ν-DyBO3 (P-1) | r2SCAN | average volume per atom 11.0 A^3/atom